First-principles data

## MgAu5Zn (space group P4/mmm)
DFT (r2SCAN) results
bulk modulus K: 120 GPa

## Nb10Ge6P (space group P-31m)
DFT (r2SCAN) results
ρλ figure of merit along the worst transport axis: 23.9 ×10⁻¹⁶ Ω m²